- Hg2ZnS2Se (P3m1, #156): PET-OMat-S (machine-learned potential) lowest zone-centre optic mode frequency (negative when imaginary) 24.66 cm⁻¹
- HfWTi2O8 (Pmm2, #25): PBEsol Debye characteristic temperature from elastic data 344.8 K